With effective-mass theory with HSE06 parameters and dopant level, in ionisation statistics, we obtain for InP:Cd (N_Cd = 1×10¹⁵ cm⁻³, ε = +0.53%) an impurity freeze-out temperature of 75.3 K.